Calculated properties

r²SCAN+rVV10 run on (010)-oriented 180° domain boundary in polar orthorhombic ZrO2, space group Pca2_1, with the tetragonal pattern kept and the polar layers in register, strained across the polar axis by -1.5% along a and 0% along b (remark: not checked against measurements) finished: wall energy = 287 mJ/m², barrier for the whole wall to move one step (with oxygen staying in its cation tetrahedron) = 34.1 mJ/m², field that removes the barrier for the whole wall to move at 0 K (with oxygen staying in its cation tetrahedron) = 2.4 MV/cm, change in polarization across the wall (with oxygen staying in its cation tetrahedron) = 112.0 μC/cm², expansion across the wall = 6 pm